Crystal & System & Theory & Remark & net Mo loading per cycle at T = 300 °C [atoms/nm²] \\
\hline
CpMo(CO)2(allyl)/H$_{2}$ thermal ALD process for Mo on Mo(321) & doses: 10 Pa for 2 s then 100 Pa for 10 s, with 5 s purges & a mean-field microkinetic model on RPBE//rev-vdW-DF2 (worse than guessing on published processes) & this model missed its lab check; every site acts as a step edge in the model; the precursor already loosens a ligand as it lands; the model has no sink for the precursor's carbon, so any that stays limits growth; saturation is unsure, as dense layers rebuild the surface; no growth of Mo, with solid C favoured; that may be false, as this functional puts deposition too far uphill; not yet steady & 0.00 \\